Computed values

harmonic transition-state theory on RPBE//rev-vdW-DF2 gives AlI3* dissociation to AlI2* + I* on the RhAl(110) surface exposing both Al and Rh (remark: it probably has a faster way to split; no saddle, as the path falls straight to the products) a decadic logarithm of the forward rate coefficient in s⁻¹ at 200 °C of 13.0, a decadic logarithm of the forward rate coefficient in s⁻¹ at 300 °C of 13.1, a decadic logarithm of the forward rate coefficient in s⁻¹ at 400 °C of 13.1 and a log10 of the reaction probability per incident gas molecule at 300 °C of 0.0.
r²SCAN+rVV10//rev-vdW-DF2 predicts that the reaction RuCp2* → Ru(Cp)* + (Cp)* on Ru(0001) precovered with 10.1 O per nm² (simulation cell of 1.59 nm² in the surface plane) (remark: the same calculation in rev-vdW-DF2 missed its lab check on clean surfaces' barriers; includes a transfer of charge that depends on the cell, and is probably overstated; DFT didn't follow the whole path) has a forward activation barrier from the adsorbed reactant of 1.82 eV.
ωB97M-V//ωB97X-D3(BJ) predicts that the polar dissociation of an isolated MoO2H molecule to MoO2⁺ and H⁻ by electron impact (remark: not checked against measurements) has a 0 K thermochemical threshold energy of 10.90 eV.
r²SCAN+rVV10 gives indium-doped wurtzite Ga0.75Sc0.25N (8.33% of cation sites) (unstressed, disorder represented by a single Ga32Sc12In4N48 quasirandom cell) an average AIM (Bader) charge of Ga of 1.65 e, an average AIM (Bader) charge of In of 1.55 e, an average AIM (Bader) charge of Sc of 1.90 e and an average AIM (Bader) charge of N of -1.70 e.
ωB97M-V/SMD//B3LYP-D4 predicts that the second transition state in the aqueous cleavage of the Si-N bond of Si(NH2)(OH)2-NHSiH3 (a cluster model of silicon nitride) by F⁻ (3 further explicit waters, etchant at 1 mol/L, associative path; at this point: H transfer) has a bond order (Wiberg) of the Si–N linkage to the departing fragment of 0.49, an IAO partial charge of the central Si of 1.83 e and a q_IAO(leaving N) of -1.04 e.
PBE0-D3(BJ)//ωB97X-D3(BJ) predicts that the gas-phase ion-pair formation e⁻ + SiF(OMe)3 → SiF(OMe)2⁺ + OCH3⁻ + e⁻ (remark: not checked against measurements) has a 0 K thermochemical threshold energy of 10.64 eV.
ωB97X-D3(BJ) predicts that gaseous TiFCl (name: chlorofluorotitanium) has a distance between the titanium and fluorine atoms of 1.810 Å, a distance between the titanium and chlorine atoms of 2.244 Å and a ∠Cl–Ti–F of 146 deg.
HSE06 on r²SCAN+rVV10 geometries predicts that a slab model of the orthorhombic Pbcn HfO2 (101) surface (free-standing, 7 cation layers) (pristine surface, indexed using lattice parameters 4.9, 5.7 and 5.2 Å) (remark: not checked against measurements; the k-mesh can miss a band edge) has an ionisation energy on the higher-vacuum-level side of 7.41 eV, an ionisation energy on the lower-vacuum-level side of 7.08 eV, an electron affinity (EA) at the higher-vacuum-level face of 2.15 eV, a depth of the conduction band minimum below the lower of the two surface vacuum levels of 1.83 eV and a computed bandgap energy (counting any surface states) of 5.26 eV.
r²SCAN predicts that an In atom (bonded to 5 O; 3.81 Å from the defect) at an O vacancy holding one H (charge -1; as H on metal; the missing O was bonded to 3 In and 1 Ga; nearest metals Ga at 2.0 Å, In at 2.3 Å, In at 2.3 Å, In at 2.8 Å and Zn at 3.5 Å) in amorphous multicomponent oxide with In, Ga and Zn cations in a mole ratio of 3:2:1 (remark: not checked against measurements; a learned potential made the glass; it may ionize in a larger cell; metals trap two of the electrons, and in HSE06 such forms are almost never as stable as charge +1; includes a lasting rearrangement of the glass; without the cell's charged background, about 0.2 eV higher per unit of positive charge; with the core hole its sign may differ) has an initial-state In 1s core-level binding energy shift relative to the In average in the defect-free film of 0.35 eV and a defect-induced initial-state shift in the In 1s binding energy of the same atom of 0.07 eV.
HSE06 ΔSCF on r²SCAN+rVV10 geometries gives a C atom (in C9H24HfN3; bonded to 3 H and C; one of 3 alike) of the adsorbed product of the step N-H* + Hf(NEtMe)4 → N-Hf(NEtMe)3* + HNEtMe on Si(100)-(2×1), with one NH2 and one H on each dimer, and every NH2 on the same side of the row (coverage 0.85 per nm²) (remark: not checked against measurements; the product may have lower forms) a C 1s CLS (ref.: C bonded to 3 H and 1 C in gaseous Hf(NMeEt)4) of -0.99 eV.
HSE06-D3(BJ)//r²SCAN+rVV10 predicts that the reaction Y* + 3 F* + 2 Hacac(g) → Y vacancy + YF(acac)2(g) + 2 HF(g) at a top Y atom (originally bonded to 3 O and 3 F) on fluorinated (111) surface of cubic bixbyite Y2O3, 3.1 F atoms/nm² (lateral cell area of 1.94 nm²) (remark: r2SCAN+rVV10 missed its lab check on which materials etch) has an energy of the overall reaction per atom removed of 7.28 eV.
ωB97M-V with measured sublimation enthalpies gives the reaction Mo(PhMe)2(g) + 14 O2(g) → Mo(s) + 14 CO2(g) + 8 H2(g) (remark: this method missed its lab check) a reaction enthalpy at 298 K of -58.52 eV.
transition-state theory on ωB97M-V//r²SCAN+rVV10 predicts that H2 adsorbed on a full inhibitor layer of butylphosphonic acid (bound by BuPO3H2 + OH* → PC4H10O3* + H2O; 4.7 per nm²) on amorphous Ta2O5 with 4.7 OH/nm² (lateral cell area: 1.27 nm²) (remark: r2SCAN+rVV10 missed its lab check on layers' densities and losses; one patch of a glass that a learned potential made; the reference surface relaxed to a lower form; the slab has a lower form) has a k_B T² d ln k_des/dT for molecular desorption at 250 °C of 0.09 eV, a log10[k_des,mol (s⁻¹)] at 150 °C of 12.3, a log10[k_des,mol (s⁻¹)] at 250 °C of 12.5, a log10[k_des,mol (s⁻¹)] at 350 °C of 12.7 and a log10[k_des,mol (s⁻¹)] at 450 °C of 12.7.
r²SCAN+rVV10 gives the fcc Ir(111) / one sheet of 2H-MoS2 / fcc Ir(111) junction (listed from the bottom up, matched at 4:3:4 surface cells, strained by up to 0.7%, each crystal's close-packed rows turned from the last one's by 30° then 30°, the two leads aligned, taking the sheet's zigzag rows) (remark: the same calculation in r2SCAN missed its lab check; an idealized interface) a work of adhesion (between the 2H-MoS2 and the upper Ir) of 1.55 J/m².
GGA-PBEsol gives the band of the C-H stretch of CH3 bonded to N (the 3rd highest in wavenumber of 3 such; one mode per cell) at the reacting site after the step N-H* + Hf(NMe2)4 → N-Hf(NMe2)3* + HNMe2 on AlN(10-10) with 1 ML NH2 atop surface Al and 1 ML H atop surface N (one per site) (lateral cell size 0.9 nm²) (remark: the product may have lower forms) a harmonic frequency of 2843 cm⁻¹.
harmonic transition-state theory on optB88-vdW//rev-vdW-DF2 gives the dissociation of adsorbed Cl2 to 2 adsorbed Cl atoms on the Si termination of IrSi(011) (cell with b < a < c) (remark: the same calculation in rev-vdW-DF2 missed its lab check on barriers; no saddle, as the path falls straight to the products; a reactant or product has no intact minimum) a log10 of the reverse rate constant in s⁻¹ at 300 °C, per site at unit coverages of -15.8.
B2GP-PLYP-D3(BJ)//ωB97X-D3(BJ) gives the gas-phase dissociative electron attachment e⁻ + MoMeF4 → MoF4⁻ + CH3 (remark: not checked against measurements) a 0 K thermochemical threshold energy of -0.55 eV.
PBE0-D3(BJ)/SMD//B3LYP-D4 predicts that silicon nitride Si-N hydrolysis (aqueous, H2PO4⁻-assisted, cluster model Si(OH)3-N(SiH3)2) (3 added explicit waters, c(etchant) = 1 mol/L, along the associative path) (remark: this method missed its lab check; in ωB97M-V/SMD it lies below a neighboring minimum, so is no barrier from that side) has a free energy of the second transition state (Si–N bond breaking and hydrogen transfer) with respect to the isolated reactants at 25 °C of 61.2 kJ/mol.
LDA gives Al0.83Sc0.17N in the NaCl (B1) structure containing 8.33% lanthanum on the metal sites (unstressed, disorder represented by a single Al36Sc8La4N48 quasirandom cell) (remark: the same calculation in r2SCAN+rVV10 missed its lab check) a ΔE relative to wurtzite of 228.1 meV per formula unit.
ωB97M-V//ωB97X-D3(BJ) predicts that the gas-phase dissociative electron attachment e⁻ + MoCl5(SMe) → MoCl5 + SMe⁻ (remark: not checked against measurements; spin-contaminated) has a 0 K thermochemical threshold energy of -1.08 eV.
ωB97M-V//r²SCAN+rVV10 gives the reaction [C4H9O3P]H* + RuCp2 → [C4H9O3P]Ru(C5H5)* + CpH (RuCp2 = bis(cyclopentadienyl)ruthenium) at a full inhibitor layer of butylphosphonic acid (bound by BuPO3H2 + OH* → PC4H10O3* + H2O; 3.4 per nm²), less one molecule per cell, on amorphous SiO2 with 4.1 OH/nm² (lateral cell area: 1.45 nm²) (remark: not checked against measurements; one patch of a glass that a learned potential made; the slab has a lower form) a transition-state energy referenced to the reactants at infinite separation of 1.41 eV, an activation barrier from the adsorbed state of 2.47 eV, a reaction energy with the products still adsorbed, referenced to the separated reactants of 0.16 eV and a ΔE_rxn (separated reactants → separated products) of 1.66 eV.
PBE0-D3(BJ)//ωB97X-D3(BJ) predicts that the gas-phase ion-pair formation e⁻ + ZnH(vinyl) → ZnH⁺ + C2H3⁻ + e⁻ (remark: not checked against measurements) has a 0 K thermochemical threshold energy of 10.72 eV.
RPBE on r²SCAN+rVV10 geometries predicts that one Cu atom on free-standing monolayer h-BN with a 21.8° tilt boundary of pentagons and heptagons, with B-B bonds (remark: not checked against measurements) has an E_b(top→bottom) through the sheet, referenced to the landing site of 3.29 eV and an E_b(bottom→top) through the sheet, referenced to the landing site of 2.72 eV.
ωB97X-D3(BJ) gives the gas-phase reaction H2O + cyclo[CH2SiH2CH2SiH2] → CH3SiH2CH2SiH2OH (second reactant: a molecular model of a carbosilane ring of two Si; surface modeled: a low-k organosilicate) a reacting H-O bond length in reactant 1 of 0.96 Å, a BO_Mayer(H–O) of the reacting bond in reactant 1 of 1.00, an internuclear distance of the reacting Si–C bond in the second reactant of 1.89 Å, a Mayer bond order of the reacting Si-C bond in the second reactant of 1.03 and a partial atomic charge (Hirshfeld) on the reacting silicon of the second reactant of 0.34 e.
HSE06 ΔSCF predicts that a Si atom (bonded to 4 C at 1.86 to 1.95 Å; 2.2 Å into the 4H-SiC from the interface) in a stack of nitrided SiO2 layer on (11-20)-oriented 4H-SiC (remark: atoms' shifts narrowly missed their lab check; one small model of the interface; the frozen core made Si's shifts 12% too large in test molecules) has a Si 2p chemical shift from the average binding energy in the bulk-like region of the 4H-SiC of 0.11 eV.
ωB97M-V without VV10//ωB97X-D3(BJ) gives gaseous NiOCl (name: chlorooxonickel) a μ of 0.84 D.
HISS predicts that fluorine interstitial in a-InGaZnO4 (site occupied as fluoride at defect charge -1, F shared by two In cations 2.10 and 2.23 Å away, electron chemical potential at the CBM, ½F2 reference state) (remark: a learned potential made the glass; not checked against measurements; one site in one model) has a formation energy in charge state -1 of -3.72 eV.
ωB97M-V//ωB97X-D3(BJ) predicts that the gas-phase ion-pair formation e⁻ + GeMe3(Me-amd) → GeMe2(Me-amd)⁺ + CH3⁻ + e⁻ (Me-amd: N,N'-dimethylacetamidinato) (remark: not checked against measurements) has a 0 K thermochemical threshold energy of 7.64 eV.
r²SCAN gives the point defect Cu(Mo) in orthorhombic CMo2 [No. 60] (remark: not checked against measurements) a solution energy of Cu relative to bulk Cu and bulk Mo of 1.65 eV.
HSE06 ΔSCF gives a Ga atom (bonded to 3 N at 2.02 to 2.06 Å and 1 Si at 2.62 Å; 1.6 Å from the defect's centre; 0.3 Å into the GaN from the interface at the Ga face (0001) of GaN) at an O vacancy (charge 0; 1.2 Å into the amorphous SiO2 from the interface at the Ga face (0001) of GaN) in a stack of SiO2/GaN system (polar GaN orientations) (remark: atoms' shifts narrowly missed their lab check; one small model of the interface) a ΔE_B(Ga 2p) with respect to the mean E_B inside the GaN without the defect of -0.07 eV.
r²SCAN + T-matrix and Boltzmann transport gives the point defect In(Ga) in beta-Ga2O3 (Ga(oct) site, charge state 0, [defect] = 1 × 10²⁰ cm⁻³) (remark: this method missed its lab check; the longest shear waves are probably too slow) a defect contribution to the mean phonon scattering rate at 1 THz of 0.12 ns⁻¹.
r²SCAN gives interstitial O at the coincidence interface of C54 TiSi2(001) with Ru(0001) (one solute per 0.79 nm² of interface, 1:3 commensurate surface cells, twist angle 29.9°, in-plane strains of 2% and 1.4% in Ru, axes chosen so that a < b < c) (remark: this method missed its lab check; an idealized interface, with no sites tried inside the Ru; the conductor would break within itself first) a Rice-Wang strengthening energy per solute atom (positive = strengthening, negative = embrittling), solute remaining on the Ru surface of -1.51 eV and a work of separation with solute minus that without, per area (solute on the Ru side of the fracture) of -0.31 J/m2.